MS-PBEl predicts that a neutral vacancy on the N sublattice (next to 6 Ta) in hexagonal WTa2N3 [P-6m2] (cell size N_atoms = 24) has a density of states within about 0.4 eV of the Fermi energy of 0.339 states/eV per atom.
r2SCAN predicts that Cd at the Cu position in tetragonal SnCu2MgTe4 [P-42m] (with 12.5% cadmium) has a density of states within about 0.4 eV of the Fermi energy of 0.151 states/eV per atom.